Formula & Space group & System & Functional & Remark & Directionally averaged hole effective mass (harmonic mean) [m_0] \\
\hline
cubic perovskite SrSiO$_{3}$ & - & - & TASK & doubtful & 0.920 \\
CsOsF6 & R-3m & +1% uniaxial strain along [1-100], other dimensions held & r²SCAN & doubtful: two programs disagree under PBEsol & 8.418 \\
InAlTeS$_{5}$ & P1 & - & MS1 & doubtful & 1.523 \\
C2H7N3O2 & P-1 & at 1 GPa & MS1 & doubtful & 3.346 \\